{"formula": "diamond-cubic Ge", "case": "Pt on a lattice site (Pt_Ge)", "xc": "DD-RSH-CAM", "remark": "a further charge may be stable; this method missed its lab check", "highest stable defect charge state [e]": 0.00, "lower limit of the stable charge states [e]": -1}